Relaxed structures from a DFT study of N on P's site at the B core of the 30° Shockley partial in BP (F-43m)

They can include metastable forms and reference structures, such as a clean host or a free molecule. Learned potentials proposed many of the starting structures, and made any amorphous part.

The defect in the dipole's cell (B288NP287, charge +1), relaxed in r2SCAN:
576
Lattice="17.1489 -15.7539 0.7958 16.2748 15.7539 -0.6512 0 0 12.8304" pbc="T T T"
P 10.005 7.54 -0.248
B 23.013 8.146 -0.175
B 11.877 8.191 -0.157
P 13.772 4.909 -0.103
P 19.362 4.906 -0.071
B 15.629 5.56 -0.083
B 21.217 5.568 -0.106
P 15.61 7.525 -0.096
P 21.168 7.515 -0.13
B 17.465 8.173 -0.092
P 17.469 10.138 -0.071
P 11.892 10.17 -0.137
B 13.768 10.808 -0.08
B 19.321 10.785 -0.089
P 17.548 2.289 -0.013
B 13.818 2.943 -0.049
B 19.385 2.947 -0.037
P 19.343 12.749 -0.037
P 13.814 12.777 -0.014
B 15.688 13.43 0.008
P 10.334 -0.369 0.145
P 15.793 -0.333 0.086
B 12.127 0.313 0.075
B 17.624 0.324 0.067
B 10.367 -2.348 0.242
B 21.471 -2.278 0.213
P 23.419 -5.545 0.361
B 8.581 -5.033 0.379
B 25.289 -4.86 0.449
P 8.58 -3.121 0.373
P 25.291 -2.854 0.407
P 6.731 -5.656 0.48
B 4.907 -2.354 0.571
B 27.201 -2.235 0.728
P 4.958 -0.357 0.702
B 3.175 0.33 0.784
P 32.964 -0.336 0.923
B 31.148 0.337 0.969
P 3.363 2.308 0.957
B 5.263 2.951 1.031
P 27.352 -0.255 1.091
P 5.303 4.922 1.101
B 27.599 3.026 1.22
P 27.562 4.958 1.28
B 7.186 5.553 1.256
B 9.069 8.215 1.323
P 9.143 2.24 1.43
P 25.756 2.461 1.429
P 10.962 4.902 1.423
P 23.951 7.5 1.423
B 11.002 2.929 1.489
B 22.145 2.967 1.508
P 16.564 4.906 1.53
P 22.158 4.915 1.506
B 12.826 5.562 1.481
B 18.412 5.558 1.521
P 12.814 7.534 1.463
P 18.391 7.518 1.508
B 14.678 8.182 1.503
B 20.238 8.167 1.48
P 20.235 10.123 1.496
P 14.689 10.151 1.526
B 16.551 10.799 1.542
P 7.674 -0.545 1.596
B 20.409 0.335 1.643
P 14.763 2.287 1.581
P 20.322 2.296 1.567
B 16.608 2.942 1.578
B 24.061 5.519 1.596
P 16.591 12.766 1.601
B 18.448 13.422 1.592
B 16.821 -12.772 1.745
P 13.025 -0.344 1.712
P 18.578 -0.329 1.674
P 24.077 -0.257 1.667
B 9.384 0.29 1.715
B 14.855 0.322 1.681
P 14.965 -13.432 1.755
P 16.861 -10.807 1.808
B 18.724 -10.154 1.824
P 18.744 -8.186 1.848
B 15.028 -7.535 1.845
P 15.017 -5.574 1.833
B 16.864 -4.916 1.823
P 11.288 -2.983 1.849
P 16.823 -2.952 1.777
B 13.112 -2.309 1.789
B 18.667 -2.293 1.774
B 13.15 -10.141 1.872
P 13.18 -8.192 1.875
B 20.607 -7.534 1.889
P 20.603 -5.561 1.872
B 11.318 -4.944 1.886
B 22.464 -4.896 1.931
P 22.434 -2.92 1.864
B 24.286 -2.218 1.923
P 24.352 -8.209 2.029
B 9.497 -7.564 1.972
P 9.491 -5.625 1.975
B 7.65 -2.441 1.963
B 25.741 0.595 1.998
P 26.231 -5.545 2.095
B 5.803 -4.99 2.094
P 5.813 -3.044 2.125
B 28.113 -4.912 2.25
P 28.148 -2.934 2.319
B 6.027 0.293 2.276
B 30.052 -2.308 2.391
P 2.267 -0.344 2.371
B 0.449 0.331 2.416
P 30.237 -0.329 2.557
B 28.457 0.35 2.636
P 6.213 2.258 2.627
P 28.508 2.341 2.777
B 8.13 2.867 2.941
P 8.132 4.871 2.903
B 26.457 5.536 2.899
B 24.865 3.366 2.98
N 24.848 5.001 2.968
B 10.005 5.55 2.992
P 10.004 7.541 2.96
B 23.008 8.179 3.01
P 11.96 2.276 3.14
P 23.088 2.394 3.111
P 13.769 4.908 3.105
P 19.343 4.906 3.123
B 15.626 5.559 3.125
B 21.181 5.561 3.08
P 15.609 7.525 3.111
P 21.165 7.518 3.07
B 11.876 8.193 3.051
B 17.465 8.175 3.114
P 17.472 10.14 3.135
P 11.889 10.173 3.071
B 13.765 10.81 3.131
B 19.325 10.789 3.117
B 23.11 0.39 3.217
P 17.55 2.287 3.192
B 13.813 2.941 3.161
B 19.386 2.945 3.167
P 13.808 12.779 3.197
P 19.359 12.755 3.167
B 15.68 13.431 3.22
P 17.725 -13.438 3.339
P 15.806 -0.335 3.289
P 21.317 -0.295 3.281
B 12.067 0.313 3.304
B 17.639 0.323 3.269
B 14.068 -12.759 3.383
B 19.598 -12.777 3.363
P 14.088 -10.799 3.438
P 19.647 -10.81 3.428
B 15.942 -10.148 3.42
P 15.958 -8.185 3.443
B 17.812 -7.531 3.447
P 17.802 -5.565 3.435
B 14.081 -4.933 3.437
P 14.045 -2.966 3.394
P 19.617 -2.941 3.402
B 15.882 -2.302 3.369
B 21.467 -2.265 3.423
P 10.232 -0.375 3.374
B 21.522 -10.166 3.489
P 21.545 -8.189 3.509
B 12.241 -7.573 3.487
P 12.238 -5.604 3.479
B 19.657 -4.909 3.456
B 10.352 -2.332 3.453
P 10.38 -8.245 3.55
B 23.416 -7.536 3.6
P 23.421 -5.546 3.567
B 8.555 -4.964 3.59
P 8.541 -3.004 3.588
P 25.304 -2.865 3.607
P 6.721 -5.629 3.676
B 25.294 -4.865 3.653
B 4.94 -2.356 3.776
B 27.225 -2.246 3.916
P 5.078 -0.376 3.884
B 25.783 0.59 3.867
B 3.248 0.32 3.963
P 27.459 -0.269 4.187
P 32.941 -0.336 4.152
B 31.119 0.337 4.201
P 3.375 2.302 4.156
B 5.27 2.942 4.227
P 5.308 4.918 4.304
B 27.615 3.031 4.413
P 27.564 4.961 4.44
B 24.057 5.522 4.396
P 25.779 2.455 4.459
B 7.189 5.551 4.461
B 9.068 8.215 4.531
P 9.118 2.23 4.646
P 10.957 4.897 4.632
P 22.154 4.917 4.64
P 23.952 7.498 4.559
B 10.989 2.92 4.699
B 22.138 2.969 4.717
P 16.564 4.906 4.737
B 12.823 5.558 4.689
B 18.411 5.557 4.724
P 12.813 7.532 4.67
P 18.39 7.517 4.713
B 14.678 8.18 4.71
B 20.236 8.166 4.684
P 14.691 10.148 4.732
P 20.231 10.12 4.704
B 16.554 10.798 4.748
P 24.184 -0.249 4.764
P 14.766 2.287 4.785
P 20.316 2.297 4.779
B 16.609 2.943 4.783
P 16.595 12.765 4.804
B 18.454 13.421 4.794
P 13.042 -0.343 4.9
P 18.567 -0.329 4.896
B 14.866 0.322 4.875
B 20.391 0.335 4.872
P 14.958 -13.432 4.968
B 16.816 -12.771 4.957
P 16.859 -10.806 5.014
B 18.723 -10.153 5.032
B 13.149 -10.138 5.038
B 15.028 -7.534 5.049
P 15.017 -5.574 5.041
B 16.863 -4.916 5.03
P 11.292 -2.984 5.047
P 16.821 -2.952 4.985
B 13.115 -2.309 4.99
B 18.664 -2.293 4.984
B 9.275 0.278 4.984
P 13.181 -8.19 5.077
P 18.744 -8.184 5.056
B 20.608 -7.531 5.097
P 20.605 -5.557 5.079
B 11.32 -4.945 5.087
B 22.47 -4.891 5.135
P 22.445 -2.912 5.067
B 24.31 -2.211 5.11
P 24.353 -8.21 5.236
B 9.498 -7.566 5.161
P 9.492 -5.628 5.161
P 26.229 -5.544 5.305
B 5.798 -4.994 5.304
B 7.624 -2.434 5.26
P 5.799 -3.051 5.352
B 28.108 -4.91 5.46
P 28.141 -2.93 5.534
B 5.913 0.31 5.55
B 30.038 -2.305 5.605
P 2.295 -0.345 5.556
B 0.476 0.332 5.605
P 7.614 -0.541 5.663
P 30.154 -0.321 5.79
P 6.188 2.27 5.849
B 28.308 0.366 5.874
P 28.466 2.339 5.992
P 8.127 4.874 6.114
P 24.885 4.924 6.118
B 26.706 5.601 6.091
B 8.12 2.876 6.153
B 24.908 2.964 6.175
B 10.004 5.55 6.2
P 10.005 7.54 6.167
B 23.012 8.147 6.195
P 11.97 2.277 6.344
P 23.085 2.318 6.31
P 13.772 4.909 6.312
P 19.358 4.907 6.319
B 15.628 5.56 6.332
B 21.211 5.568 6.269
P 15.61 7.525 6.318
P 21.167 7.516 6.271
B 11.877 8.19 6.258
B 17.465 8.174 6.322
P 17.469 10.138 6.344
P 11.892 10.169 6.276
B 13.768 10.808 6.335
B 19.32 10.785 6.325
B 23.226 0.364 6.399
P 17.547 2.289 6.4
B 13.818 2.943 6.367
B 19.383 2.948 6.373
P 19.343 12.749 6.378
P 13.815 12.776 6.4
B 15.688 13.43 6.423
P 17.734 -13.438 6.541
P 15.792 -0.333 6.5
P 21.377 -0.316 6.468
B 12.127 0.313 6.49
B 17.623 0.325 6.481
B 14.046 -12.769 6.593
B 19.605 -12.779 6.564
P 14.069 -10.805 6.636
P 19.65 -10.812 6.632
B 15.93 -10.152 6.621
P 15.954 -8.187 6.649
P 17.801 -5.567 6.642
B 14.085 -4.921 6.644
P 14.045 -2.959 6.602
P 19.618 -2.944 6.607
B 15.88 -2.298 6.577
B 21.471 -2.278 6.627
P 10.334 -0.369 6.56
B 21.525 -10.169 6.694
P 21.545 -8.191 6.715
B 12.261 -7.542 6.694
B 17.81 -7.533 6.654
P 12.247 -5.585 6.686
B 19.657 -4.911 6.663
B 10.367 -2.348 6.656
P 10.421 -8.204 6.753
B 23.416 -7.537 6.807
P 23.419 -5.546 6.775
B 8.581 -5.034 6.79
P 8.58 -3.121 6.787
P 25.294 -2.857 6.821
P 6.73 -5.656 6.868
B 25.289 -4.862 6.863
B 4.907 -2.354 6.986
B 27.21 -2.251 7.143
P 4.958 -0.357 7.118
B 3.175 0.33 7.2
P 32.964 -0.336 7.337
B 31.147 0.337 7.382
P 3.362 2.308 7.372
B 5.262 2.95 7.446
P 27.365 -0.283 7.504
P 5.302 4.922 7.517
B 27.601 3.022 7.644
P 27.617 4.963 7.675
B 7.186 5.552 7.671
B 9.068 8.213 7.738
P 9.143 2.239 7.845
P 25.771 2.393 7.824
P 10.963 4.902 7.838
B 23.94 5.603 7.762
P 23.929 7.537 7.788
B 11.002 2.929 7.904
B 22.147 2.966 7.917
P 16.57 4.906 7.943
P 22.116 4.923 7.874
B 12.827 5.562 7.897
B 18.422 5.558 7.929
P 12.814 7.535 7.878
P 18.394 7.517 7.92
B 14.679 8.181 7.918
B 20.241 8.165 7.89
P 20.237 10.12 7.908
P 14.69 10.15 7.941
P 7.674 -0.546 8.012
P 14.764 2.288 7.996
P 20.321 2.296 7.979
B 16.609 2.943 7.993
B 16.553 10.798 7.958
P 16.592 12.765 8.016
B 18.449 13.421 8.008
P 13.026 -0.343 8.127
P 18.576 -0.329 8.088
P 24.076 -0.274 8.081
B 9.383 0.289 8.13
B 14.857 0.323 8.096
B 20.407 0.333 8.057
P 14.966 -13.432 8.168
B 16.821 -12.772 8.159
P 16.858 -10.807 8.218
B 18.722 -10.155 8.236
P 15.02 -5.571 8.248
B 16.865 -4.915 8.237
P 16.823 -2.951 8.191
B 13.113 -2.308 8.203
B 18.667 -2.294 8.188
B 13.181 -10.142 8.268
P 13.188 -8.187 8.287
P 18.742 -8.187 8.262
B 15.033 -7.532 8.258
B 20.606 -7.536 8.303
P 20.601 -5.564 8.286
B 11.32 -4.942 8.301
B 22.462 -4.901 8.345
P 11.289 -2.982 8.263
P 22.431 -2.928 8.278
B 24.283 -2.231 8.336
P 24.352 -8.209 8.444
B 9.5 -7.569 8.381
P 9.492 -5.627 8.388
B 7.651 -2.443 8.378
B 25.763 0.535 8.403
P 26.232 -5.548 8.51
B 5.807 -5.001 8.502
P 5.815 -3.051 8.537
B 28.115 -4.92 8.665
P 28.154 -2.947 8.735
B 6.027 0.291 8.692
B 30.055 -2.313 8.806
P 2.267 -0.345 8.786
B 0.448 0.331 8.831
P 30.243 -0.334 8.972
P 6.213 2.257 9.042
B 28.463 0.338 9.052
P 28.514 2.331 9.193
P 8.131 4.87 9.319
B 26.701 5.613 9.297
B 8.13 2.867 9.356
B 24.844 3.11 9.392
P 24.846 5.009 9.386
B 10.005 5.549 9.407
P 10.004 7.541 9.376
B 23.008 8.17 9.425
P 23.059 2.332 9.527
P 13.774 4.908 9.521
P 19.35 4.907 9.538
B 15.634 5.559 9.54
B 21.19 5.566 9.496
P 15.613 7.525 9.526
P 21.165 7.519 9.485
B 11.876 8.191 9.468
B 17.469 8.173 9.53
P 11.89 10.171 9.489
B 13.766 10.808 9.547
B 19.329 10.786 9.532
B 23.092 0.354 9.633
P 11.961 2.276 9.556
P 17.553 2.289 9.607
B 13.814 2.941 9.576
B 19.39 2.946 9.582
P 17.474 10.138 9.55
P 13.809 12.777 9.614
P 19.361 12.752 9.582
B 15.681 13.43 9.636
P 15.808 -0.332 9.705
P 21.305 -0.317 9.696
B 12.068 0.313 9.719
B 17.641 0.325 9.685
P 17.725 -13.438 9.754
B 14.072 -12.762 9.798
B 19.597 -12.778 9.778
P 19.644 -10.811 9.843
B 15.946 -10.149 9.835
P 14.05 -2.959 9.809
P 19.612 -2.949 9.817
B 15.885 -2.297 9.784
B 21.459 -2.28 9.838
P 10.233 -0.375 9.79
P 14.099 -10.801 9.853
B 21.52 -10.166 9.904
P 15.959 -8.186 9.858
P 21.543 -8.19 9.924
B 12.266 -7.539 9.902
B 17.812 -7.533 9.863
P 12.253 -5.585 9.894
P 17.801 -5.568 9.851
B 14.09 -4.921 9.852
B 19.654 -4.914 9.871
B 10.353 -2.333 9.869
P 10.427 -8.204 9.963
B 23.415 -7.538 10.015
P 23.42 -5.549 9.983
B 8.556 -4.968 10.005
P 8.541 -3.006 10.004
P 25.305 -2.871 10.023
P 6.723 -5.636 10.09
B 25.294 -4.869 10.069
B 4.943 -2.364 10.191
B 27.233 -2.264 10.331
P 5.08 -0.38 10.299
B 25.798 0.531 10.29
B 3.249 0.318 10.378
P 27.477 -0.297 10.604
P 32.942 -0.337 10.568
B 31.121 0.336 10.618
P 3.376 2.301 10.571
B 5.27 2.941 10.643
P 5.307 4.918 10.719
B 27.615 3.028 10.82
P 25.795 2.387 10.894
P 27.623 4.965 10.873
B 7.188 5.55 10.876
B 9.068 8.215 10.947
P 10.957 4.897 11.047
B 23.94 5.604 11.049
P 23.929 7.538 11.024
P 9.118 2.23 11.061
B 10.99 2.92 11.114
B 22.143 2.967 11.139
P 22.115 4.924 11.102
B 12.824 5.558 11.104
B 18.425 5.557 11.148
P 12.814 7.532 11.086
P 18.394 7.516 11.132
B 14.679 8.179 11.125
B 20.24 8.163 11.104
P 14.692 10.148 11.148
P 20.234 10.117 11.122
P 24.181 -0.269 11.179
P 14.768 2.288 11.2
P 20.318 2.296 11.197
B 16.612 2.943 11.199
P 16.572 4.906 11.156
B 16.555 10.797 11.163
P 16.596 12.764 11.22
B 18.455 13.42 11.209
P 13.043 -0.342 11.316
P 18.566 -0.329 11.312
B 14.867 0.323 11.291
B 20.391 0.332 11.288
P 14.96 -13.433 11.385
B 16.817 -12.772 11.374
P 16.857 -10.807 11.434
B 18.721 -10.153 11.45
B 16.864 -4.915 11.447
P 16.821 -2.951 11.401
B 13.116 -2.307 11.406
B 18.664 -2.294 11.4
B 9.275 0.278 11.399
B 13.185 -10.14 11.473
P 13.19 -8.186 11.496
P 18.742 -8.185 11.472
B 15.034 -7.531 11.467
B 20.607 -7.533 11.512
P 15.019 -5.571 11.457
P 20.603 -5.56 11.494
B 11.322 -4.943 11.503
P 11.293 -2.983 11.463
P 22.441 -2.919 11.482
B 24.306 -2.224 11.527
B 9.5 -7.57 11.582
P 9.494 -5.629 11.578
B 22.467 -4.896 11.551
P 24.352 -8.21 11.651
P 26.229 -5.545 11.722
B 5.802 -5.006 11.727
B 7.625 -2.436 11.676
P 5.802 -3.058 11.771
B 28.108 -4.912 11.879
P 28.141 -2.931 11.954
B 30.038 -2.306 12.021
P 2.296 -0.346 11.971
B 0.477 0.331 12.021
B 5.913 0.309 11.965
P 7.614 -0.542 12.078
P 30.156 -0.322 12.209
B 28.312 0.365 12.29
P 6.188 2.27 12.264
P 28.468 2.339 12.404
P 8.127 4.874 12.528
B 26.705 5.6 12.502
B 8.12 2.876 12.568
B 24.908 2.966 12.59
P 24.885 4.925 12.644
B 10.004 5.55 12.615
P 23.087 2.317 12.731
B 23.227 0.363 12.813
P 11.97 2.277 12.759
P 21.378 -0.316 12.884
P 17.734 -13.438 12.958
B 14.048 -12.768 13.01
B 19.605 -12.78 12.98
P 19.65 -10.812 13.049
B 15.933 -10.152 13.05
P 14.045 -2.959 13.018
P 19.619 -2.944 13.023
B 15.88 -2.298 12.993
P 14.073 -10.805 13.071
B 21.525 -10.169 13.109
P 15.955 -8.187 13.068
P 21.545 -8.19 13.13
B 12.26 -7.542 13.112
B 17.81 -7.533 13.072
P 12.247 -5.586 13.103
P 17.802 -5.567 13.059
B 14.085 -4.922 13.061
B 19.657 -4.911 13.079
P 10.42 -8.205 13.173
B 23.416 -7.536 13.222
